organosilicate glass (SiCOH) with CH3/Si = 2/3 (Si27C18O45H54 model), one Kr atom, closest guest–host pair Kr···H at 2.76 Å, in one cell's bottleneck centred 1.93 Å from the nearest atom of the glass without the guest
functional: transition-state theory on r2SCAN+rVV10
remark: not checked against measurements; the glass is a bond-switching model; uncertain by an order of magnitude or more; a real film may be far more permeable
log_10 of the 25 °C dilute-gas permeability through that cell, expressed in mol s⁻¹ m⁻¹ Pa⁻¹: -14.9
log_10 of the 200 °C dilute-gas permeability through that cell, expressed in mol s⁻¹ m⁻¹ Pa⁻¹: -14.5
log_10 of the 400 °C dilute-gas permeability through that cell, expressed in mol s⁻¹ m⁻¹ Pa⁻¹: -14.3

densified amorphous SiO2, one CO molecule
functional: transition-state theory on PBE0-D3(BJ) on r2SCAN+rVV10 geometries
remark: not checked against measurements; the glass is a bond-switching model; uncertain by an order of magnitude or more; a real film may be far more permeable
log10 of the permeation coefficient in mol/(m·s·Pa) (low-pressure limit, 25 °C, median of 5 cells): -49.6
log10 of the permeation coefficient in mol/(m·s·Pa) (low-pressure limit, 200 °C, median of 5 cells): -37.2
log10 of the permeation coefficient in mol/(m·s·Pa) (low-pressure limit, 400 °C, median of 5 cells): -30.8
log10 of the permeation coefficient in mol/(m·s·Pa) (low-pressure limit, 900 °C, median of 5 cells): -24.3

amorphous silicon oxycarbide with 9% C and no H (modelled as Si42C10O64), one Ar atom, at one cell's bottleneck, in a ring of 9 Si and 9 O atoms, centred 2.46 Å from the nearest atom of the undisturbed glass, closest contact Ar to O 2.61 Å
functional: transition-state theory on r2SCAN+rVV10
remark: not checked against measurements; the glass is a bond-switching model; uncertain by an order of magnitude or more; a real film may be far more permeable
log_10 of the 200 °C dilute-gas permeability through that cell, expressed in mol s⁻¹ m⁻¹ Pa⁻¹: -19.9
log_10 of the 400 °C dilute-gas permeability through that cell, expressed in mol s⁻¹ m⁻¹ Pa⁻¹: -18.1
log_10 of the 900 °C dilute-gas permeability through that cell, expressed in mol s⁻¹ m⁻¹ Pa⁻¹: -16.3

CH2-bridged OSG (SiCOH) with CH2 at 25% of the bridging sites (modeled as Si32C16O48H32), one Ar atom
functional: transition-state theory on rev-vdW-DF2 on r2SCAN+rVV10 geometries
remark: not checked against measurements; the glass is a bond-switching model; uncertain by an order of magnitude or more; a real film may be far more permeable
log10 of the permeation coefficient in mol/(m·s·Pa) (low-pressure limit, 200 °C, median of 5 cells): -22.4
log10 of the permeation coefficient in mol/(m·s·Pa) (low-pressure limit, 400 °C, median of 5 cells): -19.8